We ran HSE06 hybrid DFT on La on Hf's site next to W on Hf's site in monoclinic HfO2 (P21/c) (charge -1, spin 1, about C1 symmetry, nucleus: O with 2 Hf at 2.05 to 2.09 Å and 1 W at 2.08 Å, 2.08 Å from the atom with the most spin) and found that its ¹⁷O A-tensor eigenvalue of smallest magnitude is 2.64 MHz, its ¹⁷O A-tensor eigenvalue of intermediate magnitude is -2.85 MHz, its ¹⁷O principal hyperfine coupling constant (largest in magnitude) is 7.38 MHz and its A_iso^core(¹⁷O) is 2.08 MHz.
We ran HSE06 hybrid DFT on Mo(Ti) in rutile TiO2 (P4_2/mnm) (charge -1, spin 3/2, about D2h symmetry, nucleus: O with 2 Ti at 1.90 to 1.92 Å and 1 Mo at 2.06 Å, 2.06 Å from the atom with the most spin, mean of 4 alike) and found that its ¹⁷O A-tensor eigenvalue of smallest magnitude is 0.67 MHz, its ¹⁷O A-tensor eigenvalue of intermediate magnitude is 1.80 MHz, its ¹⁷O principal hyperfine coupling constant (largest in magnitude) is 4.97 MHz and its A_iso^core(¹⁷O) is 0.35 MHz.
When the C(O)–C(Al) pair in α-Al2O3 (R-3c) (charge 0, spin 1/2, about C1 symmetry, nucleus: O with 1 C at 1.37 Å and 3 Al at 2.00 to 2.16 Å, 2.36 Å from the atom with the most spin) is calculated with HSE06 hybrid DFT, the ¹⁷O A-tensor eigenvalue of smallest magnitude is -7.60 MHz, the ¹⁷O A-tensor eigenvalue of intermediate magnitude is -9.24 MHz, the ¹⁷O principal hyperfine coupling constant (largest in magnitude) is -27.2 MHz and the A_iso^core(¹⁷O) is 4.04 MHz.
We ran HSE06 hybrid DFT on the Si(Hf)–Mg(Hf) pair in ordered Hf0.5Zr0.5O2 (Pc) (polar orthorhombic phase, Hf and Zr in alternate (001) planes, charge -1, spin 1/2, about C1 symmetry, nucleus: O with 1 Hf at 2.04 Å, 1 Zr at 2.15 Å and 1 O at 2.34 Å, with the most spin) (remark: this charge is never the stable one) and found that its ¹⁷O A-tensor eigenvalue of smallest magnitude is 70.1 MHz, its ¹⁷O A-tensor eigenvalue of intermediate magnitude is 72.1 MHz, its ¹⁷O principal hyperfine coupling constant (largest in magnitude) is -276 MHz and its A_iso^core(¹⁷O) is 99.5 MHz.
We ran HSE06 hybrid DFT on Ga on Si's site next to Sn on Si's site in α-quartz SiO2 (P3221) (charge 0, spin 1/2, about C1 symmetry, nucleus: O with 1 Si at 1.59 Å and 1 Ga at 1.75 Å, 2.78 Å from the atom with the most spin) and found that its ¹⁷O A-tensor eigenvalue of smallest magnitude is 3.93 MHz, its ¹⁷O A-tensor eigenvalue of intermediate magnitude is 4.03 MHz, its ¹⁷O principal hyperfine coupling constant (largest in magnitude) is -9.15 MHz and its A_iso^core(¹⁷O) is 3.38 MHz.
We ran HSE06 hybrid DFT on Cu on Zn's site next to N on O's site in wurtzite ZnO (P63mc) (charge +3, spin 1/2, about Cs symmetry, nucleus: O with 1 Cu at 1.81 Å and 3 Zn at 1.96 to 2.02 Å, 2.84 Å from the atom with the most spin, mean of 2 alike) (remark: may be spin-contaminated) and found that its ¹⁷O A-tensor eigenvalue of smallest magnitude is -1.96 MHz, its ¹⁷O A-tensor eigenvalue of intermediate magnitude is -2.26 MHz, its ¹⁷O principal hyperfine coupling constant (largest in magnitude) is 23.1 MHz and its A_iso^core(¹⁷O) is -6.85 MHz.
We ran HSE06 hybrid DFT on Ca on Zr's site next to Ta on Zr's site in monoclinic ZrO2 (P21/c) (charge 0, spin 1/2, about C1 symmetry, nucleus: O with 3 Zr at 2.04 to 2.18 Å, 2.8 Å from the atom with the most spin) (remark: this charge is never the stable one) and found that its ¹⁷O A-tensor eigenvalue of smallest magnitude is 0.05 MHz, its ¹⁷O A-tensor eigenvalue of intermediate magnitude is 0.47 MHz, its ¹⁷O principal hyperfine coupling constant (largest in magnitude) is -21.5 MHz and its A_iso^core(¹⁷O) is 6.07 MHz.
When the V(O)–Ti(Mg) pair in MgO (Fm-3m) (charge 0, spin 1, about C4v symmetry, nucleus: O with 5 Mg at 2.08 to 2.12 Å and 1 Ti at 2.14 Å, 2.14 Å from the atom with the most spin, mean of 4 alike) is calculated with HSE06 hybrid DFT, the ¹⁷O A-tensor eigenvalue of smallest magnitude is 1.64 MHz, the ¹⁷O A-tensor eigenvalue of intermediate magnitude is 2.26 MHz, the ¹⁷O principal hyperfine coupling constant (largest in magnitude) is -5.61 MHz and the A_iso^core(¹⁷O) is 1.06 MHz.
When the Si(Y)–Ge(Y) pair in cubic Y2O3 (charge +1, spin 1/2, on the Y site with 6 O at a mean 2.28 Å and the Y site with 6 O at a mean 2.28 Å, about C1 symmetry, nucleus: O with 3 Y at 2.17 to 2.24 Å, 2.59 Å from the atom with the most spin, the lower in isotropic coupling's size of 2 such) is calculated with HSE06 hybrid DFT (remark: this charge is never the stable one), the ¹⁷O A-tensor eigenvalue of smallest magnitude is -30.0 MHz, the ¹⁷O A-tensor eigenvalue of intermediate magnitude is -30.1 MHz, the ¹⁷O principal hyperfine coupling constant (largest in magnitude) is -58.9 MHz and the A_iso^core(¹⁷O) is 7.54 MHz.
When Cu on Hf's site in HfSiO4 (I41/amd) (charge 0, spin 3/2, about Cs symmetry, nucleus: O with 1 Si at 1.63 Å, 1 Cu at 1.99 Å and 1 Hf at 2.14 Å, 1.99 Å from the atom with the most spin, mean of 2 alike) is calculated with HSE06 hybrid DFT (remark: a lower, rearranged state exists; the ground state is unsure), the ¹⁷O A-tensor eigenvalue of smallest magnitude is -5.41 MHz, the ¹⁷O A-tensor eigenvalue of intermediate magnitude is -5.71 MHz, the ¹⁷O principal hyperfine coupling constant (largest in magnitude) is -48.1 MHz and the A_iso^core(¹⁷O) is 11.4 MHz.
We ran HSE06 hybrid DFT on Sr(Ga) in monoclinic Ga2O3 (charge +2, spin 3/2, on the Ga site with 6 O at a mean 2.00 Å, about Cs symmetry, nucleus: O with 3 Ga at 1.87 to 2.09 Å, 2.33 Å from the atom with the most spin, mean of 2 alike) (remark: a lower, rearranged state exists; a state with opposed spins is lower; the ground state is unsure) and found that its ¹⁷O A-tensor eigenvalue of smallest magnitude is -5.11 MHz, its ¹⁷O A-tensor eigenvalue of intermediate magnitude is -5.31 MHz, its ¹⁷O principal hyperfine coupling constant (largest in magnitude) is -66.4 MHz and its A_iso^core(¹⁷O) is 17.5 MHz.
When the Ga(Ge)–Ga(Ge) pair in rutile GeO2 (charge 0, spin 1, about Cs symmetry, nucleus: O with 1 Ge at 1.93 Å and 2 Ga at 2.04 to 2.06 Å, with the most spin) is calculated with HSE06 hybrid DFT, the ¹⁷O A-tensor eigenvalue of smallest magnitude is 37.5 MHz, the ¹⁷O A-tensor eigenvalue of intermediate magnitude is 38.6 MHz, the ¹⁷O principal hyperfine coupling constant (largest in magnitude) is -157 MHz and the A_iso^core(¹⁷O) is 55.4 MHz.